{"formula": "ZrRhGa", "sg": "Pnma, orthorhombic", "xc": "r²SCAN", "electrons per atom (filled shells, Ga 4p)": 2.4, "band centre from the Fermi level (filled shells, Ga 4p) [eV]": -2.86}
{"formula": "C13H16N4O4S", "sg": "P-1, triclinic", "xc": "r2SCAN+rVV10", "electrons per atom (filled shells, N 2p)": 3.2, "band centre from the valence band top (filled shells, N 2p) [eV]": -6.17, "electrons per atom (filled shells, S 3p)": 4.4, "band centre from the valence band top (filled shells, S 3p) [eV]": -1.43}